Computed values

(2×1) reconstruction of clean Si(001), band of the symmetric Ge-H stretch of GeH3 bonded to Ge (one mode per cell) at the reacting site after the step GeH4(g) → GeH3* + H* (at neighbouring atoms of two dimers in one row (bare Si and bare Ge)), simulation cell of 2.4 nm²
functional: rev-vdW-DF2
remark: the product may have lower forms
harmonic wavenumber: 2043 cm-1

a-SiO2 terminated by OH at an areal density of 4.1 nm⁻², gain peak (mostly the O-H stretch of weakly hydrogen-bonded OH bonded to Si) in the infrared difference spectrum (after less before, reacting groups only, field normal to the surface, 20 cm-1 line width) of the step O-H* + O-MoCl4* → (O)2MoCl3* + HCl (earlier: MoCl5 binds at O-H and loses Cl as HCl), simulation cell of 1.5 nm²
functional: r2SCAN+rVV10
remark: such values missed their lab check in r2SCAN+rVV10; one small patch, and a learned potential made the glass; the product may have lower forms
harmonic wavenumber: 3697 cm-1